Calculated properties

Q: What does r2SCAN give for Ir substituting for Pt in a sheet of PtSe4 (1 in 4)?
A: The electron work function is 5.21 eV.

Task: estimate the HSE06 result for the (010) Si$_{3}$Ti$_{2}$V surface (Amm2) (film 9.3 angstroms in thickness).
Answer: electron work function 4.39 eV

Task: estimate the PBEsol result for the (110) La$_{4}$SSbSe$_{2}$ surface (Imma) (film 15.2 angstroms in thickness).
Answer: electron work function 2.85 eV

Task: estimate the LDA result for the (11$\bar{2}$0) Al$_{4}$CuNi$_{2}$ surface (R3m) (film 4.1 angstroms in thickness).
Answer: electron work function 4.43 eV

Q: What does r²SCAN+SOC give for the (110) ordered Hf$_{0.5}$Ti$_{1.5}$Cu surface (P4mm) (film 6.3 angstroms in thickness)?
A: The electron work function is 3.98 eV.

Task: estimate the HSE06 result for the (001) GeLa$_{3}$S$_{2}$ surface (Immm) (film 18.8 angstroms in thickness).
Answer: electron work function 2.04 eV

Q: What does GAM give for the (110) Ru$_{4}$Sc$_{3}$V surface (P4/mmm) (film 10.9 angstroms in thickness)?
A: The electron work function is 3.90 eV.

Q: What does r²SCAN+D3(BJ)-ATM give for the (11$\bar{2}$0) ordered Sc$_{0.25}$In$_{0.5}$Al$_{0.25}$N surface (R3m) (film 7.9 angstroms in thickness)?
A: The electron work function is 4.40 eV.

Task: estimate the PBEsol result for a (110) surface slab of CoLaP$_{2}$Pd (~8 Å thick ({100} of the parent tetragonal lattice), outermost Co replaced by Ru).
Answer: electron work function 3.98 eV

Task: estimate the HSE06 result for the (110) surface of Ni2CuAl3 (P4/mmm) (4.1 Å film).
Answer: electron work function 4.76 eV

Q: What does BLYP give for the (10-10) surface of YTaN2 (R-3m) (5.6 Å film)?
A: The electron work function is 2.85 eV.

Q: What does HSE06 give for a (110) surface slab of AuCuHfIn (~9 Å thick, outermost Cu replaced by Ni)?
A: The electron work function is 4.34 eV.